Calculated properties

Ga(IO3)3 in P63 / r2SCAN meta-GGA / net moment 0.0 μB/atom
rhombohedral C2 Nb1 Zr1 in R-3m / r2SCAN meta-GGA / elongation of the equilibrium shape 1 / flatness of the equilibrium shape 1 / share of the equilibrium shape on its main form of face 100 % / mean surface energy of the equilibrium shape 1.58 J/m² / formation energy of a 5 nm particle -0.667 eV per atom / sphericity of the equilibrium shape 0.81
beta-cadmium diphosphide in P43212 / the study of doping limits (r2SCAN, against HSE06's band edges) / n-type doping limit below the conduction-band bottom -0.019 eV / p-type doping limit above the valence-band top -0.33 eV
orthorhombic ordered Mg0.75Cd0.25Se in Pmn21 / DD-RSH-CAM with spin-orbit coupling / computed band gap 3.8 eV
rhombohedral Al3 Fe8 in R-3m / DFT (PBEsol) / shear modulus 85 GPa / Young's modulus 221 GPa
Hf4C3 in R-3m / r2SCAN meta-GGA / shear modulus 95 GPa / Young's modulus 243 GPa
double perovskite La2MgSnO6 / HSE06 hybrid DFT / computed least direct gap 6.07 eV / computed band gap with spin-orbit coupling 5.81 eV / density 6.63 g/cm³ / energy above competing phases 1 meV/atom
cubic O12 Sr3 Ta4 in Im-3 / r2SCAN+rVV10 / bulk modulus 196 GPa
trigonal Ga1 Ge1 S1 in P-3m1 / r2SCAN+rVV10 / computed band gap 0.3 eV
tetragonal Ag1 Al1 Cd2 Se4 in I-42m / r2SCAN+rVV10 / volume 26 Å³/atom
tetragonal Ir3 P1 Sm1 in I4mm / r2SCAN meta-GGA / energy of formation -0.9 eV/atom
cubic Bi1 O8 Sr6 in Fm-3m / r2SCAN meta-GGA / volume 18 Å³/atom
orthorhombic lanthanum(III) sulfide in Pnma / r2SCAN, of the electrons alone, at long wavelengths / refractive index 2.625 / birefringence 0.041; vs lab value: La2S3 (phase not stated): refractive index 2.85 (at 589 nm)
triclinic Mo11 Ru1 Si24 in P1, (110) surface / r2SCAN meta-GGA / surface energy 1.8 J/m2
rhombohedral terbium monobromide in R-3m / r2SCAN+D4 / bulk modulus 25 GPa
B2 YZn in Pm-3m / MS2 / net moment 0.0 μB/atom